Calculated properties

crystal, space group, theory, theoretical E_g^dir (G0W0+SOC) [eV], "theoretical E_g,dir − E_g (G0W0+SOC) [eV]"
Ca2MgP2, Cmc21, G0W0@r2SCAN, 2.89, 0.26
Na4Sr4ZrTiO10, P4, G0W0@r2SCAN (with r2SCAN's spin-orbit coupling added), 6.18, 0.09
Ca2Pb2ZrTi3O12, P4, G0W0@r2SCAN (with r2SCAN's spin-orbit coupling added), 3.89, 0.30
SrCdAsF, P4/nmm, G0W0@r2SCAN (with r2SCAN's spin-orbit coupling added), 1.88, 0.00
tetragonal SiS2, -, G0W0@r2SCAN, 4.98, 0.13
Mg4As2O9, P-3c1, G0W0@r2SCAN (with r2SCAN's spin-orbit coupling added), 6.64, 0.05